{"formula": "OH-terminated m-ZrO2(-111) (4.5 bridging OH nm⁻²)", "case": "surface Zr atom (bonded to 7 O, and to F of the adsorbate; 1.6 Å below the adsorbate-free surface's top heavy atom) beside intact adsorbed WF6, surface coverage 0.75 nm⁻²", "xc": "r²SCAN+rVV10", "remark": "a bond of the surface opens", "shortest bond length Zr-O [Å]": 2.00, "longest bond length Zr-O [Å]": 2.40, "bond length Zr-F (to the adsorbate) [Å]": 2.38}